Calculated properties

[PBEsol] Al3AsSb2 [P3m1], neutral Sb vacancy (site 4 of 4), 36-atom cell: theoretical gap between filled and empty levels = 0.000 eV
[LDA] SiGe [P3m1], neutral Ge vacancy (next to 4 Ge), 24-atom cell: theoretical gap between filled and empty levels = 0.000 eV
[vdW-DF2] monoclinic HfSn3S8 [P2/m], As-for-S substitution (As(S)) (site 2 of 4), 6.25% As substitution: theoretical gap between filled and empty levels = 0.000 eV
[HSE06] Sn2PtS4Se2, P-for-Se substitution (P(Se)) in a sheet, sublattice concentration 1/6: theoretical gap between filled and empty levels = 1.108 eV, net spin moment of the cell = 1 μB, largest spin moment on one atom = 0.280 μB
[PBEsol0] wurtzite InSb: theoretical gap between filled and empty levels = 0.056 eV
[LDA] monoclinic InSb3Se6 [Cm]: theoretical gap between filled and empty levels = 0.155 eV
[HSEsol] trigonal Ga2AlAs2Sb [P3m1], Fe-for-Ga substitution (Fe(Ga)) (next to 1 As and 3 Sb), sublattice concentration 1/8: theoretical gap between filled and empty levels = 0.000 eV
[HSE06+D3(BJ)] In3Al2NAs4 [Cm], Ga substituting for Al (site 2 of 2), 1 in 6: theoretical gap between filled and empty levels = 0.131 eV
[r²SCAN] InGa3AlSb5 [Cm], neutral Sb vacancy (next to 1 Al and 3 Ga), 30-atom cell: theoretical gap between filled and empty levels = 0.000 eV
[HSE06] trigonal ordered W0.5Mo0.5Te2 [P-3m1], Bi-for-Mo substitution (Bi(Mo)), 25% Bi substitution: theoretical gap between filled and empty levels = 0.000 eV
[LDA] rhombohedral Zr3Te2S [R32]: theoretical gap between filled and empty levels = 0.000 eV
[LDA] rhombohedral HgCdSeTe [R3m], neutral Te-on-Se antisite (Te(Se)), 28 atoms per supercell: theoretical gap between filled and empty levels = 0.000 eV
[PBEsol] HfSiSe [P4/nmm], under -1% of biaxial strain in the (001) plane: theoretical gap between filled and empty levels = 0.000 eV
[PBEsol] rhombohedral NbV2MoO6 [R3] (remark: doubtful: the moment doesn't fit the electron count, so bands are partly filled on this k-mesh): theoretical gap between filled and empty levels = 0.000 eV
[LAK] trigonal In2GaSbAs2 [P3m1], Cd-for-Ga substitution (Cd(Ga)), sublattice concentration 1/4: theoretical gap between filled and empty levels = 0.000 eV
[PBE+D2] trigonal In2Ga2SSe3 [P3m1], Cd-for-Ga substitution (Cd(Ga)) (next to 1 Ga and 3 Se), 25% Cd substitution: theoretical gap between filled and empty levels = 0.000 eV